First-principles data

crystal	space group	case	functional	remark	result
AlInO3	R32, rhombohedral	V_{In}⁰ defect, 40-atom cell, from the pure elements	vdW-DF-C09	-	defect formation energy 7.49 eV
3R-molybdenum diselenide	R3m, rhombohedral	2D sheet, 4 layers	DFT-LDA	doubtful	conduction band minimum below the vacuum level 4.47 eV
GaSe	-	sheet, under -1% of biaxial strain in its plane	r²SCAN+SOC	-	conduction band minimum below the vacuum level 3.38 eV
SnSi7	P-43m	In substituting for Si (next to 4 Si), 1 in 28	r2SCAN meta-GGA	-	cell parameter a 5.611 Å; mean dopant-site bond length (CN = 4) 2.565 Å; volumetric strain based on volume per atom 1.784 %
NiPt3Si4	Pm, monoclinic	As_{Si} defect (next to 1 Ni, 5 Pt and 2 Si), 6.25% As	DFT (PBEsol)	-	D(E) averaged from about 0.4 eV below to about 0.4 eV above EF 0.287 states/eV per atom
In4AlP5	R3m	Ge substituting for P (site 1 of 5), 20% Ge	DFT (PBEsol)	-	cell parameter a 4.112 Å; c-axis length 51.44 Å; mean dopant-site bond length (CN = 4) 2.580 Å; volumetric strain based on volume per atom 3.132 %
ε-Au3In (100)	-	9.4 Å film	DFT-LDA	-	work function Φ 5.18 eV
K2Au2GeSe4 (010)	Fddd, orthorhombic	10.5 Å film	r2SCAN meta-GGA	-	theoretical E_gap 1.74 eV